Calculated properties

Mg2YSi2 (space group P4/mmm), +1.6% biaxial strain in the (001) plane | HSEsol | average DOS within approximately ±0.2 eV of the Fermi level: 0.258 states/eV per atom | total energy per atom referenced to zero strain: 5.533 meV atom⁻¹ | average in-plane normal stress (+ tensile, − compressive): 2.758 GPa
Sc2AgSi2 (space group P4/mbm, no. 127) | HSE06 | average DOS within approximately ±0.2 eV of the Fermi level: 0.383 states/eV per atom
HfZr3Sn2N2 (space group P3m1) | mBEEF | average DOS within approximately ±0.2 eV of the Fermi level: 0.398 states/eV per atom
TaNb4N5 (space group Amm2), on the lattice of TaW4N5 | PBEsol | average DOS within approximately ±0.2 eV of the Fermi level: 0.098 states/eV per atom
LaAuCu2 (space group R3m, no. 160) | PBEsol+SOC | average DOS within approximately ±0.2 eV of the Fermi level: 0.619 states/eV per atom
zirconium monosulfide (space group P-62m, no. 189) | revTPSS | average DOS within approximately ±0.2 eV of the Fermi level: 0.308 states/eV per atom
Sc3HfN4 (space group Cmmm) | r2SCAN | average DOS within approximately ±0.2 eV of the Fermi level: 0.141 states/eV per atom
VCrIr3Fe3 (space group P-6m2, no. 187) | optB88-vdW (remark: doubtful) | average DOS within approximately ±0.2 eV of the Fermi level: 0.992 states/eV per atom | spin polarisation near the Fermi level: -16.14 % | maximum atom-resolved spin moment: 2.005 μ_B
MgZrRu4 (space group F-43m, no. 216) | OFR2 | average DOS within approximately ±0.2 eV of the Fermi level: 1.133 states/eV per atom
In3Bi2 (space group P-3m1, no. 164), on the lattice of In3Sb2 | PBEsol | average DOS within approximately ±0.2 eV of the Fermi level: 0.378 states/eV per atom
Zr2Si3C5 (space group I-4m2, no. 119), on the lattice of Ti2Si3C5 | r2SCAN | average DOS within approximately ±0.2 eV of the Fermi level: 0.087 states/eV per atom
B2 PdCu, -0.5% biaxial strain in the (111) plane | LDA | average DOS within approximately ±0.2 eV of the Fermi level: 0.981 states/eV per atom | mean Fermi velocity ⟨vF⟩: 3.118 10⁵ m/s | total energy per atom referenced to zero strain: 0.673 meV atom⁻¹ | average in-plane normal stress (+ tensile, − compressive): -1.898 GPa
SnSiGe2 (space group P3m1, no. 156), at 1.5 GPa | r2SCAN+SOC | average DOS within approximately ±0.2 eV of the Fermi level: 0.051 states/eV per atom
BaFe2SbAs (space group I4mm, no. 107), on the lattice of BaMn2SbAs | PBEsol | average DOS within approximately ±0.2 eV of the Fermi level: 1.001 states/eV per atom | spin polarisation near the Fermi level: -39.01 % | maximum atom-resolved spin moment: 0.528 μ_B
WMo6 (space group R-3m, no. 166) | HSE06 | average DOS within approximately ±0.2 eV of the Fermi level: 0.431 states/eV per atom
ZrNbSb (space group I4/mmm, no. 139), -2% biaxial strain in the (100) plane | HSE06 | average DOS within approximately ±0.2 eV of the Fermi level: 0.409 states/eV per atom | total energy per atom referenced to zero strain: 6.185 meV atom⁻¹ | average in-plane normal stress (+ tensile, − compressive): -2.713 GPa